Simulation summary

r²SCAN+rVV10 run on Y3Te2S in P-3m1 finished: shear modulus = 33 GPa, Young's modulus = 87 GPa
r²SCAN+U run on ULi4O5 in No. 87 finished: shear modulus = 55 GPa, Young's modulus = 137 GPa